Simulation summary

TaNbO4 in C2/m, No. 12 by HSE06 => calculated direct band gap 1.14 eV
pyrochlore-type WO3 by r²SCAN => magnetic moment per atom 0.0 Bohr magnetons per atom
Na2S7 in Pbcn, No. 60 by HSE06 => average volume per atom 28 Å³ per atom
BaPbHf2S6 in Pmn21, No. 31 by HSEsol => static dielectric constant κ 56
Y3Ta2NbO12 in C2/c by r²SCAN => magnetic moment per atom 0.0 Bohr magnetons per atom
Al3BS6 in P21, No. 4 by r²SCAN => E_form -1.0 eV atom⁻¹
Cd2AsI in Pbam, No. 55 by HSE06+D3 => E_form -0.3 eV atom⁻¹
CdGa25P25S in R3, No. 146 by r2SCANh => E_form -0.5 eV atom⁻¹
Cu4Al4Si7P12Se4 in P-4 by HSE06 => calculated direct band gap 1.92 eV, calculated band gap including spin-orbit coupling 1.89 eV, density 3.45 g/cm³, energy above the convex hull of competing phases 15 meV/atom
Ge3TeSe2 in C2/m, No. 12 by Meep, on r2SCAN+rVV10 => extinction ratio of the wire-grid polariser at a wavelength of 365 nm 46.0 dB, optical transmission through the wire-grid polarizer (WGP) at 365 nm 61 %
kyanite (Al2SiO5), temperature: 300 by Boltzmann equation in PET-MAD, on a structure that the potential relaxed and DFT didn't => κC/(κP + κC) at 300 K (phonon BTE, ML potential) 3.93 %, four-phonon scattering rate normalized to the total rate for heat-carrying phonons at 300 K (BTE with MLP force constants) 2.2 %, κ-weighted median phonon MFP (MLIP, BTE, 300 K) 61.4 nm, κph(300 K) along a from Boltzmann transport with a machine-learned force field 19.94 W/(m K), phononic thermal conductivity κph parallel to the crystallographic b axis at 300 K from the BTE with a machine learning potential (MLP) 22.01 W/(m K), κL,c(300 K) from MLIP + phonon BTE 22.02 W/(m K); vs experiment: thermal conductivity = 14.16 W/(m K) (kyanite, 293 K), thermal conductivity = 17.4 W/(m K) (kyanite, polycrystal, 298 K)
Ca2Nd2TeSe3 in I4/mmm by r²SCAN (remark: 4f moments left out) => magnetic moment per atom 0.0 Bohr magnetons per atom
rhombohedral BaTiO3 by r²SCAN => maximum electromechanical coupling coefficient k_t² 44.4 %, highest longitudinal piezoelectric charge constant 164.8 pC/N, maximum longitudinal piezoelectric stress coefficient 5.95 C m⁻², max. clamped-film piezoelectric constant e31,f 11.02 C m⁻², largest g33 over all crystal orientations 122.4 mV m/N, maximum energy harvesting figure of merit e31,f²/ε 111.5 GPa
BiScTe3 in Pnma, temperature: 600, bands: hse06, carriers: holes, doping: 19 by strained cells' levels (r2SCAN, without spin-orbit coupling) => deformation potential constant for holes 0.9 eV
BiInGe2Te6 in R3, No. 146 by r2SCAN+rVV10 => average volume per atom 33 Å³ per atom
TlCuO in R-3c, No. 167 by r2SCAN+U => compression modulus 20 GPa
FePtSb5As (010) surface in C2/m, No. 12, nonmagnetic calculation by r²SCAN => vacuum work function 4.7 eV
AgZnAl4 in P63/mmc, No. 194 by r²SCAN => average interband ε2 from 800 to 2500 nm 93.4, ⟨σ_abs⟩/V over the 700–1350 nm band for a small sphere in H₂O 1.3 μm² per μm³, ⟨σ_abs⟩/V over the 400–700 nm band for a small sphere in H₂O 4.5 μm² per μm³
Ba2SnWO6 in R3 by r²SCAN => average volume per atom 17 Å³ per atom
NF3 (1-11) surface in P-1, No. 2 by r2SCAN+rVV10 => surface energy 0.1 J m-2
Cu11CoIn4S16 in P-4m2 by r2SCAN+rVV10 => compression modulus 84 GPa
V2W in Fd-3m, No. 227 by r²SCAN => density 11.25 g/cm³, energy above the convex hull of competing phases 8 meV/atom, atomization energy per atom 5.82 eV atom⁻¹, Fermi-level density of states 0.48 per eV per atom
CsZnBi in P63/mmc, No. 194 by r2SCAN+rVV10 => magnetic moment per atom 0.0 Bohr magnetons per atom
In5GaO8 in F-43m, No. 216 by r2SCAN+rVV10 => magnetic moment per atom 0.0 Bohr magnetons per atom